First-principles data

crystal; symmetry; case; theory; energy of the cheapest swap of two unlike atoms [eV]
Cd2CuGaTe4; I-4; elements: metals; HSE06; 0.22
Gd3Pd4Si4; Immm; elements: metals; r2SCAN+rVV10; 1.13